At the r2SCAN level, tetragonal FeLi₂F₆ (P4₂/mnm) shows a magnetization M of 0.00 μB per atom.
According to linear response in PBEsol, YZr4N4 (C2/m) has a dimensionless e-ph coupling constant of 0.52.
According to r²SCAN+rVV10, orthorhombic Cu₂PbTeSe₂ (Cmc2₁) has a volume of 25.6 Å3/atom.
According to r2SCAN, orthorhombic SnCu₂Th₂ (111) (Cmmm) has an E_surf of 1.19 J/m2.
According to r2SCAN, orthorhombic Co₆Fe₅Si (Immm) has a bulk modulus B0 of 204 GPa.
According to r2SCAN, tetragonal Ga₂AgAsSe₂ (I4̄m2) has a theoretical density of 5.48 g/cm³, a formation energy ΔEcp relative to the most competing phases of 23 meV/atom and an E_coh per atom of 3.23 eV per atom.
According to isotropic Eliashberg theory in r²SCAN, tetragonal NbZrSi (I4/mmm) (spin-orbit: if heavy) has an isotropic Migdal–Eliashberg critical temperature of 0.0 K.
At the r2SCAN level, L12 yttrium trialuminide (211) shows an E_surf of 1.11 J/m2.
At the HSE06 level, trigonal In₄Sc₂O₉ (P3̄c1) shows a computed smallest valence-to-conduction band separation at the same k-point of 4.19 eV.
According to Boltzmann equation in r²SCAN+rVV10, chalcopyrite magnesium germanium diphosphide has a ratio of coherence conductivity κc to total lattice thermal conductivity κL at 300 K (BTE with the r2SCAN functional) of 0.95 %, an anisotropy factor κ_lat(max)/κ_lat(min) at T = 300 K from the BTE with the r2SCAN meta-GGA of 1.15, a lattice contribution to the thermal conductivity along the least conducting axis at 300 K, calculated by solving the BTE with the r²SCAN functional of 21.72 W/(m·K), a mean relative phonon linewidth at 300 K (BTE, r2SCAN) of 0.70 %, an orientation-averaged phonon thermal conductivity at 300 K from r²SCAN Boltzmann transport calculations of 22.78 W/(m·K) and an average κ_lat (r2SCAN+vdW, 300 K, grain size 50 nm) of 7.2 W/(m·K).
According to strained cells' stresses (r²SCAN+rVV10), trigonal Al₂CS (P3̄m1) (temperature: 900, bands: hse06, carriers: holes, doping: 19) has a P-wave modulus (AMSET input) of 109 GPa.
At the r2SCAN level, trigonal CuSrNa (P3̄m1) shows a bulk modulus B0 of 14 GPa.
At the Boltzmann equation in r²SCAN+rVV10 level, monoclinic InHg₂CuSe₄ (Cm) (remark: without scattering by electrons) shows an anisotropy factor κ_lat(max)/κ_lat(min) at T = 300 K from the BTE with the r2SCAN meta-GGA of 1.73, a lattice contribution to the thermal conductivity along the least conducting axis at 300 K, calculated by solving the BTE with the r²SCAN functional of 0.46 W/(m·K), an orientation-averaged phonon thermal conductivity at 300 K from r²SCAN Boltzmann transport calculations of 0.62 W/(m·K) and an average κ_lat (r2SCAN+vdW, 300 K, grain size 20 nm) of 0.473 W/(m·K).
At the r2SCAN level, the (201) surface of ScPtGe (Pnma) shows an E_surf of 1.47 J/m2.
At the r2SCAN level, tetragonal Pt₃CaB (P4mm) shows a modulus of rigidity of 42 GPa and a Young modulus of 117 GPa.
According to r²SCANh, chalcopyrite cadmium silicon diarsenide has a high-frequency dielectric constant ε∞ of 10.51, a frequency of the lowest Γ-point optical mode of 53 cm-1 and an ω_max(Γ) with LO–TO splitting of 409 cm-1. As measured, CdSiAs2 (I-42d) has an electronic permittivity of 11.6 (in the basal plane).
According to r2SCAN, rhombohedral Y₂ON (R3̄m) has a volume of 14.2 Å3/atom.
According to r2SCAN, orthorhombic AlV₂ (Fmmm) has a modulus of rigidity of 74 GPa and a Young modulus of 183 GPa.
According to r2SCAN, tetragonal Pt₈Mn (301) (I4/mmm) has a workfunction of 5.48 eV.
According to r2SCAN, trigonal Cr₂Ga₄O₉ (P3̄c1) (temperature: 300) (remark: without scattering by spins) has a lattice thermal conductivity along the most conductive direction at 300 K (BTE, r2SCAN) of 14.27 W/(m·K), an isotope-pure κph at T = 300 K, averaged over directions (BTE, r2SCAN) of 13.68 W/(m·K), a lattice thermal conductivity κa at 300 K from r2SCAN BTE calculations of 13.12 W/(m·K), a component of the lattice thermal conductivity tensor along b at 300 K (DFT-r2SCAN, BTE) of 13.12 W/(m·K) and a lattice thermal conductivity along the c axis at 300 K (BTE, r2SCAN) of 14.27 W/(m·K).
According to r²SCAN+rVV10, tetragonal AlGaZnS₄ (I4̄) has a volume of 20.6 Å3/atom.
At the PBEsol level, orthorhombic SnTiO₄ (Cmm2) shows a modulus of rigidity of 93 GPa and a Young modulus of 238 GPa.
At the r²SCAN+rVV10 level, monoclinic GaZnCuSe₃ (Cm) shows a modulus of rigidity of 30 GPa and a Young modulus of 80 GPa.
At the r2SCAN level, cubic terbium dialuminide (TbAl₂) (Fd3̄m) (remark: 4f levels left out) shows a computed band gap of 0.00 eV.
According to MPB, on r²SCAN, Bi3(TeO6)(BO3) (P63) (gap: own) has a shortest anomalous-dispersion wavelength λ_min of a waveguide of 745 nm.
At the r²SCAN+rVV10 level, monoclinic Sn₃Mg₂Li₃ (C2/m) shows an E_f of -0.24 eV per atom.
At the r2SCAN level, orthorhombic SnCaN₂ (Pna2₁) shows an E_f of -0.58 eV per atom.
At the phonons alone in r²SCAN, at 300 K level, δ-titanium(III) nitride shows a r2SCAN electron mean free path at 300 K, including any spin-orbit correction of 3.8 nm and a phonon-limited electrical resistivity at 300 K (r2SCAN, including any spin-orbit correction) of 16.33 micro-ohm cm.
According to HSE06, on the structure from r²SCANh, of the electrons alone, at long wavelengths, cubic antiperovskite BiCa₃N has a refractive index n (HSE06) of 3.022 and a HSE06 birefringence of 0.000.
At the Boltzmann equation in r²SCAN level, La2InTe (Cmcm) shows a ratio of coherence conductivity κc to total lattice thermal conductivity κL at 300 K (BTE with the r2SCAN functional) of 2.26 % and a mean relative phonon linewidth at 300 K (BTE, r2SCAN) of 0.89 %.
According to r2SCAN, orthorhombic barium vanadium trisulfide (010) (Cmc2₁) has an E_surf of 0.35 J/m2.
At the r²SCAN+rVV10 level, C36 Laves phase Ni₂Mg (wavelength: 1000, thickness: 10) shows a b* of 6, a chroma in the L*a*b* color space of 6, a solar absorptance αs (flat surface) of 33 %, a luminous transmittance in daylight (10 nm film) of 27 %, a spectral bandwidth of optical hyperbolicity of 0.00 eV and a polarization contrast in reflectance at 1000 nm of 3 points.